## oxygen vacancy near the Al2O3/Al0.25Ga0.75N(0001) interface, 0.8 Å from the Ga-face Al0.25Ga0.75N (0001) interface (interface 1) into the amorphous Al2O3
TASK results
remark: one site in one model; a metastable level in HSE06; the same calculation in HSE06 missed its lab check
trap energy ET − EV for the +1/0 transition, with respect to the Al0.25Ga0.75N valence band: 1.80 eV

## twofold-coordinated N with a dangling bond (bonded to two Si) near Si3N4/Al0.25Ga0.75N interfaces on polar Al0.25Ga0.75N faces, 3.4 Å from the N-face Al0.25Ga0.75N (000-1) interface (interface 2) into the amorphous Si3N4
HISS results
remark: one site in one model; the same calculation in HSE06 missed its lab check
trap energy ET − EV for the 0/-1 transition, with respect to the Al0.25Ga0.75N valence band: 2.38 eV

## Ga dangling bond (backed by three N) with added H near the interface of SiO2 on the polar faces of Al0.25Ga0.75N, depth 0.5 Å in Al0.25Ga0.75N from interface 1 between metal-polar (0001) Al0.25Ga0.75N and SiO2
HISS results
remark: one site in one model; a metastable level in HSE06; a lower structure may be missing; the passivant doesn't stay bonded at the defect; the defect moves or rebonds away from this site; a nearby site is lower; a lower state of another sort isn't counted; the same calculation in HSE06 missed its lab check
trap energy ET − EV for the +2/+1 transition, with respect to the Al0.25Ga0.75N valence band: 3.47 eV